Computed values

a Si dangling bond with three C neighbors and an added F atom near the 4H-SiC(1-100)/SiO2 interface (0.4 Å on the 4H-SiC side of interface 2) was studied in HSE06 hybrid DFT (remark: one site in one model; the site was built around H, so may be tight; a lower structure may be missing; not checked against measurements), where its binding energy (positive if bound) relative to interstitial F 5.1 Å into the 4H-SiC (Fermi level at the VBM of 4H-SiC) equals 3.72 eV, its binding energy (positive if bound) relative to interstitial F 5.1 Å into the 4H-SiC (Fermi level at mid-gap of 4H-SiC) equals 5.66 eV and its binding energy (positive if bound) relative to interstitial F 5.1 Å into the 4H-SiC (Fermi level at the CBM of 4H-SiC) equals 4.67 eV.